Simulation summary

protolytic elimination of H2 from SiH(CH3)3 + HBr to form SiBr(CH3)3 in the gas phase | r²SCAN-D4//ωB97X-D3(BJ) | H(products) − H(reactants) at 298 K -103.5 kJ mol⁻¹
Cr at the Ru(0001)/Ta-terminated WC-type TaN(0001) coincidence interface, 1 solute per 1.01 nm², 16:13 surface unit cell match, twist angle 13.9°, TaN strain 2.2% and 2.2% | r²SCAN (remark: not checked against measurements; an idealized interface, with no sites tried inside the TaN; the host has moments that may be an artifact; the conductor would break within itself first) | free-surface segregation energy of a solute from a substitutional site in bulk Ru to the Ru fracture surface (negative if bound) -0.40 eV
Si2H6* splitting into 2 SiH3* on Si-terminated TaSi2(10-12) precovered with 6.5 I per nm², periodic surface cell of 1.53 square nanometres | rev-vdW-DF2 (remark: not checked against measurements; the surface itself rearranges; an adsorbed state may be short-lived; the layer rearranges into a higher form than its reference, and a lower one may exist; the search may have missed a lower arrangement of the layer) | reaction energy for separately adsorbed reactants and products 1.30 eV
hafnium in place of an tantalum atom in amorphous Ni50Ta50, mean value over the sites sampled | RPBE on r²SCAN geometries (remark: not checked against measurements; a learned potential made the glass; only 2 sites gave a value) | substitutional energy with respect to bulk hafnium and bulk tantalum 0.03 eV